hybrid DFT (HSE06) run on Sr2SiGeN4 in I-4 (remark: doubtful: it includes the strain energy of another functional's geometry) finished: alloy formation enthalpy from the I-42d parent compounds SrGeN2 and SrSiN2 = 4.587 meV per atom